Task: estimate the r2SCAN+rVV10 result for adsorbed HF on bare Ru(10-10) (associative (non-dissociative) adsorption at 1.09 nm⁻²).
Answer: shortest bond from adsorbate F to surface Ru 2.39 Å and largest change in F-H bond length on adsorption 0.029 Å